Computed values

r2SCAN+rVV10 run on non-crystalline Hf₂₀.₅Ba₁₃.₅Al₄.₆O₆₁.₄ (remark: a learned potential made the glass) finished: mass density = 6.940 g/cm3, modulus of elasticity in tension = 79.1 GPa, ⟨CN_cation⟩ = 6.12, bond length (mean) = 2.342 angstrom, formation energy E_f = -3.51 eV per atom
r2SCAN+rVV10 run on non-crystalline Hf₁₉.₈Lu₁₂.₃Al₄O₆₄ (remark: a learned potential made the glass) finished: mass density = 8.657 g/cm3, modulus of elasticity in tension = 135 GPa, ⟨CN_cation⟩ = 6.00, bond length (mean) = 2.121 angstrom, formation energy E_f = -3.70 eV per atom